dimerized Si(100) (2×1) with a monolayer of F, one on each dimer atom, C atom (in CH3; bonded to 3 H, and to Si of the surface) of reacted GaMe3 (split into C2H6Ga (on Si) and CH3 (on Si)), coverage 0.85 per nm² by HSE06 ΔSCF on r2SCAN+rVV10 geometries (remark: its lab check passed, but had no case like this; other products may be lower) → C 1s core-level binding energy (CLBE, from the surface's pre-adsorption vacuum level, aligned to one measured peak) 289.71 eV
gaseous indium triiodide (InI3), I atom (bonded to In; one of 3 alike), isolated molecule by r2SCAN on r2SCAN+rVV10 geometries → atoms-in-molecules (AIM) charge on I in the ground state -0.36 e, atoms-in-molecules (AIM) charge on I with the core vacancy present and its charge counted 0.23 e